- zinc blende Ge0.5Si0.5, Ir_{Ge} defect: DD-RSH-CAM (remark: not converged with the cell's size; unreliable, as a larger cell changes the relaxation energy greatly) mean phonon energy (hole capture at charge -1) 30 meV